First-principles data

formula & case & functional & remark & segregation energy from the energetically most favorable site in bulk molybdenum (negative if exothermic) [eV] \\
\hline
Al diffusion along the Σ3 (112)[1-10] symmetric tilt grain boundary in bcc Mo & - & PBEsol & the same calculation in r2SCAN missed its lab check & 0.01 \\
Cl diffusion along the coincidence interface of Mo(001) with TiN(001) & coincidence-site match of 8:9 surface cells, θ = 45°, TiN strain -0.7%, -0.7% & PBEsol & the same calculation in r2SCAN missed its lab check; an idealized interface & -2.79 \\